{"formula": "an O vacancy near the interface of monoclinic ZrO2(001) on amorphous SiO2", "case": "4.9 Å into the amorphous SiO2 from interface 1, at a site bonded to 2 Si", "xc": "HSE06 hybrid DFT", "remark": "one site in one model; shallow levels aren't counted", "preferred charge state with EF at the top of the valence band of monoclinic ZrO2 [e]": 2, "thermodynamically stable charge q with EF at EC of monoclinic ZrO2 [e]": 0.00}